DFT results

Task: estimate the r2SCAN ΔSCF on r2SCAN+rVV10 geometries result for an I atom (bonded to Ti, and to 3 Ir of the surface; one of 2 alike) of intact adsorbed TiI4 on Ir(111)-(2×2)-O (θ = 1/4, fcc sites) (θ = 0.98 nm⁻²) (remark: not checked against measurements; at best metastable, as a reacted form is lower; a bond of the surface opens).
Answer: core-level I 3d5/2 binding-energy shift (relative to I bonded to Ti in gaseous titanium tetraiodide, after adding the adsorbate-free surface's work function) -0.73 eV, initial-state part of the I 3d5/2 shift (relative to I bonded to Ti in gaseous titanium tetraiodide, after adding the adsorbate-free surface's work function) 1.91 eV and final-state (screening) part of the I 3d5/2 shift (relative to I bonded to Ti in gaseous titanium tetraiodide, after adding the adsorbate-free surface's work function) -2.64 eV